Calculated properties

We ran r2SCAN-D4//ωB97X-D3(BJ) on the reaction Rh(CH$_{2}$CHCH$_{2}$)$_{3}$(g) + Si$_{2}$Cl$_{6}$(g) → Rh(CH$_{2}$CHCH$_{2}$)$_{2}$(SiCl$_{3}$)(g) + SiCl$_{3}$CH$_{2}$CHCH$_{2}$(g) (remark: not checked against measurements) and found that its ΔH$_{rxn}$ at 298 K is -89.5 kJ mol⁻¹. We ran B3LYP-D4/C-PCM on the first intermediate in the aqueous cleavage of the Si-O bond of SiF3-OSiH3 (a cluster model of SiO2) by NH2OH (by its O) (3 further explicit waters, etchant at 1 mol/L, associative path; at this point: adduct) and found that its Si–O distance to the leaving group is 1.628 Å. We ran r2SCAN on S on O's site next to a vacancy of Zn in wurtzite ZnO (P63mc) (in its lowest form at each charge) (remark: not checked against measurements) and found that its relaxation volume ΔV$_{rel}$ of the 0 charge state is 3.0 Å^3, its biaxial strain coefficient of the formation energy, (001) plane, tensile strain positive, charge state q = 0 is -77 meV/%, its lowest slope of formation energy vs. tensile strain among defect orientations, uniaxial stress along [100], charge 0 is -33 meV/% and its strain derivative of the defect formation energy for uniaxial stress along [100] (tensile strain positive), charge state 0, maximum over defect orientations is -14 meV/%. When the band of the umbrella of CH3 bonded to Al (one mode per cell) at the reacting site before the step Cl* + AlMe2* → AlMe2Cl (earlier: AlMe2Cl monomer dissociates at its bond to Cl) on bare Ir(111) (1.0 nm² cell) is calculated with PBEsol (remark: not checked against measurements), the I$_{IR}$ per cell (E ⊥ surface) is 5.1 km/mol. When an interstitial Ta atom in cubic ordered Mg$_{0.125}$Zn$_{0.875}$Se (F$\bar{4}$3m, no. 216) (chemically ordered alloy) is calculated with r2SCAN with HSE06 band edges (remark: a lower state may be missing; spin-orbit coupling matters here, and is left out; less sure for a partly filled d or f shell; an unsure finite-size correction; the host's gap may be too narrow), the (+3/+2) triple donor level above the valence band is 0.46 eV and the (+3/+2) triple donor level below the conduction band is 2.04 eV. When a C atom (bonded to 3 H and C; one of 9 alike) of intact adsorbed Ta(NtBu)(NEt2)3 on amorphous Al$_{2}$O$_{3}$ surface at a coverage of 7.2 OH per nm² (adsorption density 0.45 nm⁻²) is calculated with HSE06 ΔSCF on r2SCAN+rVV10 geometries (remark: not checked against measurements; one small patch, and a learned potential made the glass; the surface is metastable, as it has a lower form; at best metastable, as a reacted form is lower), the core-level C 1s binding-energy shift (relative to C bonded to 3 H and C in gaseous Ta(NtBu)(NEt2)3, a mean over 9 such atoms) is -0.47 eV. When the recoil ejection of P from the surface of pristine InP(110) (θ = 25° from the outward normal, φ random over open azimuths, P with 3 P-In surface bonds sitting 0.01 Å beneath the highest atom, 1.47 nm² cell, T = 0 K) is calculated with r2SCAN+rVV10 on r2SCAN geometries (remark: not checked against measurements), the vertical dissociation energy for removing a neutral phosphorus atom at fixed geometry is 5.57 eV. When the aqueous [Ba(OH)(H$_{2}$O)$_{7}$]⁺ ion (triangular dodecahedron, spin multiplicity 1) is calculated with ωB97M-V/SMD//B3LYP-D4 with no outer waters, the net atomic charge of barium from intrinsic atomic orbitals is 1.84 e, the average IAO charge per water ligand is 0.00 e, the OH ligand charge (IAO) is -0.82 e and the charge of the most positive hydrogen atom in the intrinsic atomic orbital basis is 0.423 e. We ran r2SCAN+rVV10 on a Zr atom (bonded to 3 N and 5 C) of intact adsorbed ZrCp(NMe2)3 on bare Ge(100) in the p(2×2) buckled-dimer reconstruction (adsorption density 0.78 nm⁻²) and found that its minimum Zr–N bond length is 2.00 Å, its max. Zr-N bond distance is 2.29 Å, its minimum Zr–C bond length is 2.52 Å, its max. Zr-C bond distance is 2.56 Å and its height above the topmost non-hydrogen atom of the adsorbate-free surface is 2.4 Å. We ran HSE06 on r2SCAN geometries on an O atom (bonded to 1 In and 3 Zn; 2.99 Å from the defect) at an O vacancy (charge 0; the missing O was bonded to 4 Zn; nearest metals Zn at 1.4 Å, Zn at 1.6 Å, Zn at 1.7 Å, Zn at 2.3 Å and Zn at 3.1 Å) in a-In-Zn-O (cation ratio In:Zn = 1:2) (remark: such values missed their lab check; a learned potential made the glass) and found that its NQCC C_Q for ¹⁷O is 2.07 MHz. We ran optB88-vdW//rev-vdW-DF2 on the reaction Ni(CH$_{2}$CHCH$_{2}$)$_{2}$* → Ni(CH$_{2}$CHCH$_{2}$)(CH$_{2}$CCH$_{2}$)* + H* on Ni-terminated δ-Ni$_{2}$Si(100) (axes b < a < c) precovered with 2.9 N(CH$_{3}$)$_{2}$ per nm² (lateral cell area: 1.05 nm²) (remark: the same calculation in rev-vdW-DF2 missed its lab check on clean surfaces' barriers; the layer rearranges into a higher form than its reference, and a lower one may exist) and found that its apparent activation barrier, referenced to the gas-phase reactant is -0.39 eV. We ran r2SCAN+rVV10//rev-vdW-DF2 on SiH$_{2}$Cl$_{2}$ adsorbed on Si-terminated NbSi$_{2}$(10$\bar{1}$2) precovered with 9.1 Cl per nm² (lateral cell area: 1.53 nm²) (remark: the same calculation in rev-vdW-DF2 missed its lab check on clean surfaces; the surface itself rearranges; the layer rearranges into a lower form than its reference; an adsorbed state may be short-lived; it may split as it lands; the layer has a lower arrangement that the search missed; the search may have missed a lower arrangement of the layer; may include a further rebuilding of the surface) and found that its energy of adsorption (negative = exothermic) is -0.37 eV. When the reaction of F⁻(aq) with the low-k SiOCH model cluster Si(CH$_{3}$)(OH)$_{2}$-CH$_{3}$ that breaks the Si–C bond (1 M etchant, 3 more waters treated explicitly, associative channel) is calculated with r2SCAN-D4/SMD//B3LYP-D4 (remark: this method missed its lab check), the ΔG‡ at 25 °C (maximum rise in G from the reactants or any prior minimum) is 154.6 kJ mol⁻¹ and the log10 of the pseudo-first-order Eyring rate constant per bond in s⁻¹ at 25 °C and 1 mol/L etchant is -14.3. We ran rev-vdW-DF2 on CH$_{3}$OH* on Mo(110) at an EtCp precoverage of 2.3 nm⁻² (lateral cell area: 1.75 nm²) and found that its q$_{ads}$ (Bader) is -0.07 e, its adsorption-induced work function change is 0.03 eV and its harmonic ν$_{max}$ of the adsorbate is 3308 cm⁻¹. When an O atom (bonded to 1 Ga and 3 Zn; 3.21 Å from the defect) at an O vacancy holding one H (charge +1; as H on metal; the missing O was bonded to 1 Ga and 2 Zn; nearest metals Ga at 1.8 Å, Zn at 1.9 Å, Zn at 2.4 Å, Zn at 3.3 Å and Zn at 3.4 Å) in amorphous Ga-Zn oxide (Ga:Zn = 1:2) is calculated with r2SCAN (remark: not checked against measurements; a learned potential made the glass; without the cell's charged background, about 0.2 eV higher per unit of positive charge; with the core hole its sign may differ), the initial-state ΔBE(O 1s) vs. the O mean in the defect-free film is 0.41 eV and the O 1s binding energy shift without final-state effects, relative to the same atom in the absence of the defect is 0.12 eV. We ran r2SCAN on a Zn atom (with a share of the trapped electrons; neighbours O at 1.93, 2.04 and 2.14 Å; nearest metal In at 2.77 Å; 3.76 Å from the defect) at interstitial H (charge -1; as a hydroxyl; nearest metals Zn at 2.5 Å, Zn at 2.7 Å, In at 2.8 Å, In at 2.8 Å and In at 3.0 Å) in a-In-Zn-O (cation ratio In:Zn = 1:1) (remark: not checked against measurements; a learned potential made the glass; it may ionize in a larger cell; metals trap two of the electrons, and in HSE06 such forms are almost never as stable as charge +1; without the cell's charged background, about 0.2 eV higher per unit of positive charge; with the core hole its sign may differ) and found that its initial-state ΔBE(Zn 1s) vs. the Zn mean in the defect-free film is 1.01 eV and its Zn 1s binding energy shift without final-state effects, relative to the same atom in the absence of the defect is 0.77 eV. We ran r2SCAN on polar orthorhombic (Pca21) Hf0.5Zr0.5O2 with Sc on 12.5% of the cation sites and W on 6.25% of the cation sites (stress-free, one quasi-random Hf13Zr13Sc4W2O64 cell) and found that its mean static relative permittivity at constant strain is 25.1, its static relative permittivity ε$_{r}$ along the long axis a at constant strain is 20.8, its ε$_{22}$^S (static) is 27.7 and its static dielectric tensor component ε$_{33}$ at fixed strain, with 3 along the polar axis c is 26.9. We ran r2SCAN on HSE06 geometries on C on the Si site next to substitutional vanadium on the Si site in 4H-SiC (P6$_{3}$mc, no. 186) (4H polytype, charge -1, spin 1, on the quasi-cubic site of Si and the quasi-cubic site of Si, about C1 symmetry, nucleus: Si with 4 C at 1.83 to 1.90 Å, 3.11 Å from the atom with the most spin) and found that its atomic spin population (Voronoi partitioning) is 0.012 electrons. When substitutional Ni on the Al site in tetragonal Al$_{3}$Nb (I4/mmm, no. 139) (most stable of the symmetry-inequivalent sites) is calculated with RPBE on r2SCAN geometries (remark: not checked against measurements), the Ni impurity formation energy, referenced to bulk Ni and bulk Al is 0.31 eV. We ran rev-vdW-DF2 on the elementary step *(CH$_{3}$)$_{3}$CNH$_{2}$ → *CH$_{3}$C(CH$_{2}$)(CH$_{3}$)NH$_{2}$ + *H on Rh(111) in the presence of 1.9 adsorbed MeCp per nm² (lateral cell area: 1.57 nm²) (remark: this method missed its lab check on clean surfaces' barriers; any barrier to entering the layer is left out) and found that its apparent activation barrier, referenced to the gas-phase reactant is -0.41 eV. When Sn on Mg's site in MgO (Fm-3m) (charge +1, spin 1/2, about Oh symmetry, nucleus: O with 5 Mg at 2.07 to 2.16 Å and 1 Sn at 2.18 Å, 2.18 Å from the atom with the most spin, mean of 6 alike) is calculated with HSE06 (remark: this charge is never the stable one), the ¹⁷O principal hyperfine coupling constant (smallest in magnitude) is -104 MHz, the ¹⁷O principal hyperfine coupling constant (middle by magnitude) is -104 MHz, the ¹⁷O HFC principal value A$_{ii}$ (greatest in magnitude) is -147 MHz and the core contribution to the ¹⁷O Fermi contact term is 9.73 MHz. We ran LAK on r2SCAN+rVV10 geometries on 2H-phase WSe$_{2}$ (P63/mmc) with 1% S-for-Se substitution (dopant concentration 3.2×10²⁰ cm⁻³) (bulk layered compound, periodic impurities in the neutral charge state, lattice vectors from r2SCAN+rVV10 before doping, SOC off) (remark: not checked against measurements) and found that its zone-folding-corrected conduction-band group velocity relative to the undoped band's, at the Fermi level that one electron per dopant would give is 0.99, its Bloch spectral weight of the unfolded CB where E$_{F}$ would lie if each dopant donated one electron is 100 %, its S-projected weight of the conduction band at the E$_{F}$ expected for one electron per dopant is 0.3 % and its projection of the pristine host conduction band onto the atom the dopant replaces, at the Fermi energy assuming one electron per dopant is 0.4 %. We ran HISS on interstitial F near the interface of amorphous Al2O3 on amorphous InGaZn4O7 (0.3 Å into the amorphous Al2O3 from interface 1, bonded to 2 Al at charge +3, bonded to 1 Al + 1 Zn at charge -1) (remark: one site in one model; includes a wider rearrangement of the stack; involves a charge at which the stack's own anions bond to each other; the defect moves or rebonds away from this site; not converged with the cell's size; its depth differs with its charge; the same calculation in HSE06 missed its lab check) and found that its +3/-1 CTL referenced to the VBM of amorphous InGaZn$_{4}$O$_{7}$ is 1.38 eV. When vacancy-mediated migration of Sc in cubic AlIr (Pm$\bar{3}$m, no. 221) (substitutional on the Al site, paired with V_Al) is calculated with RPBE on r2SCAN geometries (remark: not checked against measurements; activation energies built on it missed their lab check), the migration energy for three-dimensional diffusion is 2.82 eV and the energy of the highest solute–vacancy exchange transition state above the lowest-energy solute–vacancy pair is 2.82 eV. We ran r2SCAN+rVV10//rev-vdW-DF2 on the surface reaction cyclo[C(CH$_{3}$)(SiH$_{2}$)CHCHCHCH](ads) → cyclo[C(CH$_{3}$)(SiH)CHCHCHCH](ads) + H(ads) on ScSi(010) with Sc/Si termination (cell with c < a < b) (remark: the same calculation in rev-vdW-DF2 missed its lab check) and found that its activation barrier relative to the adsorbed reactant is 0.59 eV. When an O atom (bonded to 1 In and 2 Ga; 3.73 Å from the defect) at an O vacancy with one H 3.7 Å away (charge -1; as H on metal; the missing O was bonded to 1 In and 2 Zn; the metals nearest to the vacant site are In at 1.7 Å, Zn at 1.8 Å, Zn at 1.9 Å, Zn at 2.5 Å and Zn at 3.2 Å) in amorphous InGaZnO$_{4}$ with a low mass density of 5.24 g cm⁻³ is calculated with HSE06 on r2SCAN geometries (remark: such values missed their lab check; a learned potential made the glass; metals trap two of the electrons, and in HSE06 such forms are almost never as stable as charge +1), the NQCC C_Q for ¹⁷O is -5.20 MHz. When the second activated complex formed as F⁻ breaks the Al–N bond of AlCl2(H2O)-NHAl(OH)2(H2O) (a cluster mimicking AlN) in aqueous solution (3 further explicit waters, etchant at 1 mol/L, a path on which the metal first binds the new group; at this point: Al-N breaks) is calculated with B3LYP-D4/C-PCM, the Al–N distance to the leaving group is 3.061 Å and the abs(ν$_{imag}$) is 104 cm⁻¹. We ran PBEsol on Ni at the Ru(0001)/TiN(001) coincidence interface (Γ = 1/1.01 atoms/nm², 16:11 interface supercell, twisted by 4.3°, TiN lattice strained 3.1% and -0.2%) (remark: not checked against measurements; an idealized interface, with no sites tried inside the TiN) and found that its segregation energy at the preferred site with respect to the substitutional position in bulk Ru (negative = exothermic) is -1.26 eV. We ran r2SCAN on an In atom (bonded to 5 O; 3.82 Å from the defect) at an O vacancy holding one H (charge +1; as H on metal; the missing O was bonded to 2 In and 1 Ga; nearest metals Ga at 1.8 Å, In at 2.2 Å, In at 2.3 Å, In at 3.6 Å and Ga at 3.7 Å) in amorphous In-Ga-Zn oxide (In:Ga:Zn = 3:2:1) (remark: such values missed their lab check, which had only other elements; a learned potential made the glass) and found that its C_Q(¹¹⁵In) is 256 MHz and its EFG tensor asymmetry is 0.47. We ran r2SCAN on the 12 O atoms (those within 4 Å of the defect) at an O vacancy holding one H (charge +1; as H on metal; the missing O was bonded to 3 In and 1 Zn; nearest metals In at 2.2 Å, In at 2.3 Å, Zn at 2.5 Å, In at 2.6 Å and Ga at 3.3 Å) in amorphous In-Ga-Zn-O (In:Ga:Zn = 4:1:1) (remark: not checked against measurements; a learned potential made the glass; without the cell's charged background, about 0.2 eV higher per unit of positive charge) and found that its mean initial-state ΔE$_{B}$(O 1s) relative to the same atoms with no defect is 0.17 eV. We ran binary-encounter-Bethe (BEB) theory on G0W0 levels//ωB97X-D3(BJ) on gaseous SeMeBr (name: bromo(methyl)selenium) (remark: this method missed its lab check) and found that its maximum total electron ionization cross section σ$_{max}$ is 12.1 Å². We ran HSE06 on a Ga vacancy near the interface of Al2SiO5 on GaN(0001) (3.5 Å into the GaN from interface 1, the Ga face, (0001), of GaN against Al2SiO5, at a site bonded to 4 N) (remark: one site in one model; the defect moves or rebonds away from this site; includes a wider rearrangement of the stack; not converged with the cell's size; an unsure charge correction; this method missed its lab check) and found that its effective U for charge state +3 is 0.82 eV.